Simulation summary

[r2SCAN+rVV10] bare Rh(111), band of the rock of CH3 bonded to three Rh (2 modes per cell) at the reacting site after the step InMe3 → InMe2* + Me*, 1.0 nm² cell (remark: not checked against measurements; the product may have lower forms): infrared intensity (per cell, field normal to the surface) = 0.1 km/mol
[RPBE//rev-vdW-DF2] reaction CoCp(CO)2* → CoCp(CO)* + CO* on Co/Si-terminated CoSi(100) precovered with 15.4 H per nm², surface cell area 1.56 nm² (remark: the barrier may be too high, as the path starts above the reactants' lowest state; the reactant is unbound in this method, so this means little): activation barrier from the adsorbed reactant = 0.94 eV
[LAK on r2SCAN geometries] MgZnO2:Sb (space group Pmc2₁) with Sb substituting 12.5% of Mg, [Sb_Mg] = 2.6×10²¹ cm⁻³, ordered alloy, charge-neutral dopants repeated periodically, cell at the pristine-host r2SCAN lattice, dopant site symmetry m (Cs), spin-orbit omitted (remark: not checked against measurements; the host is distorted throughout the cell; another form is close in energy, and other methods may prefer it): shift of the valence band edge on doping (aligned at the host's cores) = -0.037 eV, spectral weight kept by the valence band edge = 78 %, share of the valence band edge on Sb = 0.2 %, spin splitting of the valence band edge (minority minus majority) = 0.032 eV
[PBEsol] SiO2(101) (α-cristobalite, 4.9 single silanols/nm²), band of the rock of CH3 bonded to Si (mixed with the motion of the slab's own bonds; the 3rd highest in wavenumber of 3 such; one mode per cell) at the reacting site after the step O-H* + SiMe3(NMe2) → O-SiMe3* + HNMe2, cell area 1.6 nm² (remark: such values missed their lab check in r2SCAN+rVV10; the product may have lower forms; less sure, as it couples to atoms that were held): harmonic wavenumber = 653 cm-1
[rev-vdW-DF2] P substituted for one Ti atom 2.2 Å below the TiN(100) surface (remark: this method missed its lab check on pure metals): substitution energy (P taken from gaseous PH3 minus 3/2 H2, Ti returned to solid Ti) = 5.67 eV, segregation energy (from the like site 4.2 Å deep, negative if this site is favored) = -0.01 eV
[harmonic transition-state theory on r2SCAN+rVV10//rev-vdW-DF2] *CHCHCHCC → *CCHCHCC + *H over Ir(100) (remark: the same calculation in rev-vdW-DF2 missed its lab check on barriers): log10 of the forward rate constant in s⁻¹ (200 °C) = 2.2, log10 of the forward rate constant in s⁻¹ (300 °C) = 4.3, log10 of the forward rate constant in s⁻¹ (400 °C) = 5.8, log10 of the backward rate constant in s⁻¹ (300 °C, per site at unit coverages) = 4.0
[r2SCAN+rVV10 on r2SCAN geometries] rearranged form of bare monoclinic HfO2(001), then modified (added HCl: 0.9 per nm²), recoil ejection of Cl from the surface, kick along the outward normal to the Cl atom, which has 2 Cl-Hf bonds to the surface and lies 0.86 Å below the highest atom, 1.06 nm² cell at 0 K (remark: not checked against measurements): frozen-atom removal energy (to take neutral Cl far away with every atom frozen) = 6.06 eV
[LAK on r2SCAN geometries] amorphous In-Ga-Zn oxide (In:Ga:Zn = 1:4:1), O atom (bonded to 1 In and 3 Ga; 2.93 Å from the defect) at an O vacancy holding one H (charge +1; as H on metal; the missing O was bonded to 1 In and 2 Ga; nearest metals Ga at 2.1 Å, In at 2.5 Å, Ga at 2.6 Å, Ga at 3.2 Å and Ga at 3.4 Å) (remark: such values missed their lab check; a learned potential made the glass): quadrupole coupling C_Q of ¹⁷O = 3.07 MHz
[HSE06-D3(BJ)//r2SCAN+rVV10] hydroxylated monoclinic ZrO2(-111), with 4.5 bridging OH per nm², reaction O-Ti(NMe2)3* + H2O → O-Ti(NMe2)2(OH)* + HNMe2 (co-reactant's ligand exchange; following O-H* + Ti(NMe2)4 → O-Ti(NMe2)3* + HNMe2; the grafted Ti is bonded to two O of the surface), 1.33 nm² cell: calculated gap of the thin slab with its surface states (before the step) = 4.07 eV, highest occupied level of the slab (before the step, relative to vacuum) = -5.57 eV, lowest unoccupied level of the slab (before the step, relative to vacuum) = -1.49 eV, calculated gap of the thin slab with its surface states (at the transition state) = 4.02 eV, calculated gap of the thin slab with its surface states (after the step, with any gaseous product gone) = 4.81 eV, highest occupied level of the slab (after the step, with any gaseous product gone, relative to vacuum) = -6.50 eV
[PW6B95-D3(BJ)//ωB97X-D3(BJ)] protonolysis reaction Al(CH3)2Cl + (CH3)3CNH2 → Al((CH3)3CNH)(CH3)2 + HCl in the gas phase: reaction enthalpy at 298 K = 76.6 kJ/mol
[r2SCAN+rVV10] V single atom on free-standing 1H-phase MoS2 monolayer with one Re dopant occupying one Mo site (remark: not checked against measurements; a trap on the path costs more to leave; assumes that the spin changes freely): barrier to pass through the sheet from where it lands = 1.18 eV
[r2SCAN] amorphous oxide with a metal composition of In:Ga:Zn = 5:1:6, Zn atom (neighbours O at 1.93, 1.96, 2.02 and 2.07 Å; nearest metal In at 2.86 Å; 4.72 Å from the defect) at an O vacancy with one H 2.4 Å away (charge 0; as H on metal; the missing O was bonded to 2 In and 2 Zn; the metals nearest to the vacant site are In at 1.8 Å, In at 2.0 Å, In at 2.5 Å, Zn at 2.5 Å and Zn at 2.8 Å) (remark: not checked against measurements; a learned potential made the glass; it may ionize in a larger cell; the isotropic part lacks core polarization; this form is never the stable one in HSE06): isotropic ⁶⁷Zn hyperfine coupling = 15.1 MHz, principal ⁶⁷Zn hyperfine value (smallest in size) = 14.3 MHz, principal ⁶⁷Zn hyperfine value (middle in size) = 14.6 MHz, principal ⁶⁷Zn hyperfine value (largest in size) = 16.4 MHz
[r2SCAN + transition-state theory] interstitial H in non-crystalline In-W oxide of metal ratio In:W = 5:1, 165-atom supercell, sample 6 (remark: a learned potential made the glass; the activation energy is too high, to judge by measurements on In-Ga-Zn oxides): log10 of the defect's diffusivity in cm²/s (charge +1, at 100 °C) = -17.5, log10 of the defect's diffusivity in cm²/s (charge +1, at 200 °C) = -13.9, log10 of the defect's diffusivity in cm²/s (charge +1, at 300 °C) = -11.6, log10 of the defect's diffusivity in cm²/s (charge +1, at 400 °C) = -9.9
[HSE06] alpha-Al2O3, complex of the oxygen vacancy and a gallium atom occupying an aluminum lattice site, N↑ − N↓ equivalent to 0 μB at q = 0 and 1 μB at q = -1: mass-weighted displacement ΔQ between the charge states (0/-1) = 2.79 amu^½ Å, largest displacement of an atom between the charge states (0/-1) = 0.26 Å
[r2SCAN+rVV10] SiF4/β-Si3N4(0001) (clean surface), molecularly adsorbed at 0.67 per nm² (remark: partly dissociated, with a bond stretched by over 18%; the surface is metastable, as it has a lower form; at best metastable, as a reacted form is lower in r2SCAN+rVV10): shortest bond from adsorbate Si to surface N = 1.82 Å, shortest bond from adsorbate F to surface Si = 1.74 Å, largest change in Si-F bond length on adsorption = 0.312 Å
[HSE06] hexagonal La2O3 in P-3m1, complex of the oxygen vacancy and an yttrium atom occupying a lanthanum lattice site, ground-state structure at each charge state q (remark: the supercell may bias an open shell's anisotropy; not checked against measurements): slope of the formation energy with tensile biaxial strain in the (001) plane (charge +1, Fermi level at the valence band top) = 16 meV/%, slope of the formation energy with tensile strain under uniaxial stress along [100] (charge +1, Fermi level at the valence band top, minimum over orientations) = -1 meV/%, slope of the formation energy with tensile strain under uniaxial stress along [100] (charge +1, Fermi level at the valence band top, maximum over orientations) = 11 meV/%